{"formula": "Si", "case": "F interstitial defect (Fᵢ), minimum-energy configuration at every charge state", "xc": "r2SCAN", "(1-/1+) level relative to the valence band maximum [eV]": 0.55, "pressure dependence of the (+1/-1) level above E_V, d(E_T − E_V)/dP [meV/GPa]": -25, "pressure coefficient of the (+1/-1) transition level relative to the conduction band, as depth below the CBM [meV/GPa]": 7}